Computed values

crystal & space group & system & theory & remark & top zone-centre optical mode [cm^-1] \\
\hline
ScNbO4 & Cmc21 & +2.4% biaxial strain in the (001) plane, other dimensions held & HSE06 & without LO-TO splitting & 962 \\
orthorhombic Sn$_8$AgIn & C222, orthorhombic & on the lattice of AgAuSn8 & PBEsol & without LO-TO splitting & 163 \\
tetragonal HfNa$_2$Cl$_4$Br$_2$ & I4/m, tetragonal & - & r2SCAN & without LO-TO splitting & 307 \\
CaZn2O3 & Immm & - & PBEsol & without LO-TO splitting & 631 \\
rhombohedral Sc$_2$GeTe & R3m, rhombohedral & - & PBEsol & without LO-TO splitting & 257 \\
tetragonal ordered HfSiSe$_{0.5}$S$_{0.5}$ & P4mm, tetragonal & - & r2SCAN & without LO-TO splitting & 340 \\
tetragonal GaCu$_2$Mg & P4/mmm, tetragonal & +3.6% shear strain between [100] and [001] & HSE06 & without LO-TO splitting & 296 \\
trigonal Sn$_4$Ge$_2$SeTe$_5$ & P3m1, trigonal & - & r2SCAN & without LO-TO splitting & 163 \\
cadmoselite (CdSe) & - & -2% biaxial strain in the (10-10) plane & LDA & without LO-TO splitting & 200 \\
tetragonal Ba$_2$GeO$_4$ & I4/mmm, tetragonal & +1% uniaxial strain along [001] & r2SCAN & without LO-TO splitting & 524 \\
tetragonal B$_2$PAs & P-4m2, tetragonal & - & r2SCAN+D3(BJ)-ATM & without LO-TO splitting & 772 \\
tetragonal AlIn$_4$CuS$_8$ & P-42m, tetragonal & - & r2SCAN & without LO-TO splitting & 442 \\
hexagonal Au$_2$B & P6$_3$/mmc, hexagonal & - & PET-OMat-S (machine-learned potential) & without LO-TO splitting & 415 \\
monoclinic Pd$_2$Mg$_3$Ca$_2$ & C2/m, monoclinic & - & PBEsol & without LO-TO splitting & 274 \\
KInC2O6 & R-3 & - & vdW-DF2 & without LO-TO splitting & 1291 \\
monoclinic PbSnRh$_{10}$ & C2/m, monoclinic & - & PET-OMat-S (machine-learned potential) & without LO-TO splitting & 214 \\
Zn5NiO6 & C2/m & - & HSE06 & without LO-TO splitting & 542 \\
ZrWSe2Te2 & P2/m & - & r2SCAN+rVV10 & without LO-TO splitting & 260 \\
monoclinic LuSbI$_6$ & C2, monoclinic & - & rVV10 & without LO-TO splitting & 152 \\
trigonal RhLiRb$_2$Br$_6$ & P-3m1, trigonal & - & PBEsol & without LO-TO splitting & 291 \\
SrRu2GeAs & I4mm & - & PET-OMat-S (machine-learned potential) & without LO-TO splitting & 269 \\
tetragonal Cu$_2$PS$_4$ & I-42m, tetragonal & +2.4% biaxial strain in the (001) plane, other dimensions held & SevenNet-l3i5 (machine-learned potential) & without LO-TO splitting & 454 \\
tetragonal Ru$_3$Nb$_2$Hf & P4/mmm, tetragonal & - & PBEsol & without LO-TO splitting & 181 \\
cubic MgRbCl$_3$ & - & - & r2SCAN+D4 & without LO-TO splitting & 276 \\
orthorhombic PbSn$_3$Co$_2$ & Fmm2, orthorhombic & at 8 GPa & r2SCAN & without LO-TO splitting & 243 \\
GaSc4N5 & I4/m & - & PBEsol & without LO-TO splitting & 570 \\
rhombohedral MgBa$_4$Se$_5$ & R-3m, rhombohedral & - & PBEsol & without LO-TO splitting & 234 \\
F6 Na1 Ru1 & No. 148 & (0001)-plane biaxial strain: -1% & PBEsol & doubtful: it relaxed to a cell whose proportions differ from the given one's by over 8%; without LO-TO splitting & 652 \\
tetragonal Ni$_2$AgTa & I4/mmm, tetragonal & - & HSE06 & without LO-TO splitting & 229 \\
VGeO4 & I-4 & -3% uniaxial strain along [001], other dimensions held & PBEsol & without LO-TO splitting & 832 \\
monoclinic Al$_3$CuTi$_2$ & Pm, monoclinic & - & HSE06 & without LO-TO splitting & 384 \\
triclinic PN$_2$Cl$_5$ & P1, triclinic & - & r2SCAN+D3(BJ) & without LO-TO splitting & 2413 \\